Computed values

According to rMS-RPBEl, MnAu (P4/mmm) has a mean atomic volume of 16.3 Å³/atom.

At the r2SCAN meta-GGA level, Ag2MgTe2 (P-3m1, trigonal) shows a computed bandgap of 1.02 eV.

According to MACE-MPA-0 (machine-learned potential), Sn3PdSr2 (Cm, monoclinic) has a mean atomic volume of 28.3 Å³/atom.

At the PET-MAD-S 1.6 (machine-learned potential) level, FrAsN2 (Fd-3m, cubic) shows a lowest optical-branch frequency at the BZ center (negative for an imaginary mode) of -224.9 cm-1.

According to r2SCAN meta-GGA, Au3Zr (P6_3/mmc, hexagonal) has a D_calc of 15.29 g cm⁻³, an average nearest-neighbour interatomic distance of 2.920 angstrom, a cell parameter a of 6.042 angstrom, a lattice parameter c of 4.685 angstrom and an avg. NN distance at the Au site (12 neighbors) of 2.971 angstrom.

According to DFT (PBEsol), AlGaAg2O4 (I-4, tetragonal) (remark: doubtful: the cell is unstable against strain in DFT) has a C11 of 138.2 GPa, a C12 of 137.4 GPa, a C13 of 107.5 GPa, a C33 of 126.7 GPa and a C44 of -7.76 GPa.

According to r2SCAN meta-GGA, SrBaSe2O6 (R-3, rhombohedral) has a cell parameter a of 5.862 angstrom, a lattice parameter c of 18.12 angstrom, a D_calc of 4.424 g cm⁻³ and an average nearest-neighbour interatomic distance of 1.895 angstrom.

According to HSE06 hybrid DFT, AlTlZnS3Te (P1, triclinic) has a highest Γ-point phonon frequency of the simulation cell of 426.9 cm-1.